With HSE03, we obtain for a sheet of W2S3Se a theoretical direct gap Eg,dir of 2.205 eV.
Calculations on cubic perovskite MgCsF3 with WC yield a theoretical direct gap Eg,dir of 6.858 eV.
Calculations on B6N5P (space group R32, #155) (at 1 gigapascals) with GFN1-xTB (tight binding) yield a theoretical direct gap Eg,dir of 1.726 eV.
Calculations on ordered AgIn0.5Ga0.5O2 (space group C2/m, #12) with DFT-r2SCAN yield a theoretical direct gap Eg,dir of 1.278 eV.